When an O vacancy near the interface of HfO2/SiO2 on Si(110) (0.1 Å into the amorphous HfO2 from interface 2, the first interface of SiO2 with HfO2, at a site bonded to 2 Hf + 1 Si) is calculated with HISS (remark: one site in one model; shallow levels aren't counted; a nearby site is lower; a lower state of another sort isn't counted; a lower structure may be missing), the stable defect charge at E_F − E_V = 0, with E_V that of Si is 2 e and the stable charge state with the Fermi level at the conduction band minimum of Si is 0.00 e.